DFT results

TiAlBr6 (R-3) by MACE-MPA-0 (machine-learned potential) => formation enthalpy -1.20 eV per atom
Tl2MnSnTe4 (I-42m) by r2SCAN meta-GGA (remark: not the ground state) => formation enthalpy -0.41 eV per atom